[HSE06 ΔSCF on r²SCAN+rVV10 geometries] amorphous Al2O3 with 7.2 OH per nm², C atom (bonded to 3 H and C) of intact adsorbed acetic acid, coverage 0.90 per nm² (remark: one small patch, and a learned potential made the glass; the surface is metastable, as it has a lower form): C 1s binding energy (referenced to the vacuum level of the adsorbate-free surface, calibrated to one measured line) = 291.29 eV
[HSE06 ΔSCF on r²SCAN+rVV10 geometries] hydroxylated monoclinic HfO2(-111), with 2.3 terminal OH and 2.3 bridging OH per nm², C atom (bonded to 2 H, C and I) of intact adsorbed EtI, coverage 0.76 per nm² (remark: its lab check passed, but had no case like this): C 1s binding energy (referenced to the vacuum level of the adsorbate-free surface, calibrated to one measured line) = 290.89 eV
[PBEsol ΔSCF on r²SCAN+rVV10 geometries] amorphous SiO2 with 4.1 Si-CH3 per nm², C atom (in a molecule with no bond to the surface; bonded to 2 H, N and C; one of 4 alike) of intact adsorbed SiH2(NEt2)2, coverage 0.69 per nm² (remark: its lab check passed, but had no case like this; one small patch, and a learned potential made the glass): C 1s binding energy (referenced to the vacuum level of the adsorbate-free surface, calibrated to one measured line) = 289.99 eV
[RPBE ΔSCF on r²SCAN+rVV10 geometries] 0.25 ML O(fcc)/Ir(111)-(2×2), C atom (in C9H15Pt; bonded to 3 H and Pt; 5.4 Å above the adsorbate-free surface's top heavy atom) of the adsorbed product of the step Pt(MeCp)Me3 → C9H15Pt* + H* (Pt(MeCp)Me3 dissociates at a C-H bond of the ring's methyl), coverage 0.98 per nm² (remark: its lab check passed, but had no case like this; the product may have lower forms; a charge-transfer final state, so the main line may lie higher): C 1s binding energy (referenced to the Fermi level, calibrated to one measured line) = 284.14 eV
[RPBE ΔSCF on r²SCAN+rVV10 geometries] bare TiN(100), C atom (bonded to 3 H and Al; one of 2 alike) of intact adsorbed AlMe2(OiPr), coverage 0.86 per nm² (remark: its lab check passed, but had no case like this; the hole is probably overscreened in this small cell): C 1s binding energy (referenced to the Fermi level, calibrated to one measured line) = 284.56 eV
[RPBE ΔSCF on r²SCAN+rVV10 geometries] clean Cu(111) surface, C atom (bonded to 2 H and 2 C) of intact adsorbed Si(nPr)(OMe)3, coverage 0.67 per nm² (remark: its lab check passed, but had no case like this): C 1s binding energy (referenced to the Fermi level, calibrated to one measured line) = 285.00 eV
[PBEsol ΔSCF on r²SCAN+rVV10 geometries] clean W(110) surface, C atom (in C4F3; bonded to F and 2 C, and to W of the surface) of reacted hexafluorobutadiene (split into 3 × F (on W) and C4F3 (on W)), coverage 0.88 per nm² (remark: its lab check passed, but had no case like this; other products may be lower): C 1s binding energy (referenced to the Fermi level, calibrated to one measured line) = 286.30 eV
[HSE06 ΔSCF on r²SCAN+rVV10 geometries] Si(100)-(2×1), with one H on each dimer atom, C atom (in C3CoNO4; bonded to O and Co; one of 3 alike) of reacted Co(CO)3(NO) (inserted into a surface Si-Si bond), coverage 0.85 per nm² (remark: its lab check passed, but had no case like this; other products may be lower; less sure, as electrons probably drifted into a level that the hole pulls down): C 1s binding energy (referenced to the vacuum level of the adsorbate-free surface, calibrated to one measured line) = 292.22 eV
[PBEsol ΔSCF on r²SCAN+rVV10 geometries] amorphous InGaZnO4 with 6.9 OH per nm², C atom (in CH3; bonded to 3 H, and to Ga of the surface) of reacted AlMe3 (split into C2H6Al (on O) and CH3 (on Ga)), coverage 0.86 per nm² (remark: its lab check passed, but had no case like this; one small patch, and a learned potential made the glass; the surface is metastable, as it has a lower form; other products may be lower): C 1s binding energy (referenced to the vacuum level of the adsorbate-free surface, calibrated to one measured line) = 288.51 eV
[r²SCAN ΔSCF on r²SCAN+rVV10 geometries] β-Si₃N₄ (0001) facet functionalized with NH₂ at 6.0/nm² and NH at 6.0/nm², C atom (in C8H11O2Si; bonded to H and 2 C; one of 5 alike) of the adsorbed product of the step N-H* + SiPh(OMe)3 → N-SiPh(OMe)2* + MeOH, coverage 0.67 per nm² (remark: its lab check passed, but had no case like this; the product may have lower forms): C 1s binding energy (referenced to the vacuum level of the adsorbate-free surface, calibrated to one measured line) = 288.99 eV
[r²SCAN ΔSCF on r²SCAN+rVV10 geometries] 1 ML H(fcc)/Ru(0001), C atom (in C11H24N3Zr, which has no bond to the surface; bonded to 3 H and N; C-N 1.44 Å) of reacted ZrCp(NMe2)3 (turned into C11H24N3Zr (with H from the slab, with no bond to the surface)), coverage 0.99 per nm² (remark: its lab check passed, but had no case like this; other products may be lower; the hole is probably overscreened in this small cell; a charge-transfer final state, so the main line may lie higher): C 1s binding energy (referenced to the Fermi level, calibrated to one measured line) = 286.42 eV
[r²SCAN ΔSCF on r²SCAN+rVV10 geometries] clean Mo(110) surface, C atom (in CH3; bonded to 3 H, and to 3 Mo of the surface) of reacted HfCp2Me2 (split into C11H13Hf (on Mo) and CH3 (on Mo)), coverage 0.89 per nm² (remark: its lab check passed, but had no case like this; other products may be lower): C 1s binding energy (referenced to the Fermi level, calibrated to one measured line) = 284.29 eV